{"compound": "tetragonal BaBi2In4", "space_group": "P42/mnm", "system": "(001) slab, 8.0 Å film", "method": "LDA", "remark": "doubtful: it includes the strain energy of another functional's geometry", "surface energy per unit area [J/m²]": 0.4}
{"compound": "monoclinic Al5CoNi4", "space_group": "C2/m", "system": "(100) slab, 11.7 Å film", "method": "HSEsol", "remark": "doubtful: it includes the strain energy of another functional's geometry", "surface energy per unit area [J/m²]": 2.2}